DFT results

transition-state theory on ωB97M-V//r2SCAN+rVV10 run on amorphous SiO2 with 4.1 OH per nm², HfCl4 adsorbed on a full inhibitor layer of butyltrihydroxysilane (bound by Si(nBu)(OH)3 + H* → SiC4H11O2* + H2O; 2.8 per nm²), less one molecule per cell,, 1.45 nm² cell (remark: not checked against measurements; one patch of a glass that a learned potential made; the slab has a lower form; with estimated vibrations) finished: Arrhenius activation energy of molecular desorption (250 °C) = 1.81 eV, log10 of the rate constant of molecular desorption in s⁻¹ (150 °C) = -3.1, log10 of the rate constant of molecular desorption in s⁻¹ (250 °C) = 1.1, log10 of the rate constant of molecular desorption in s⁻¹ (350 °C) = 3.8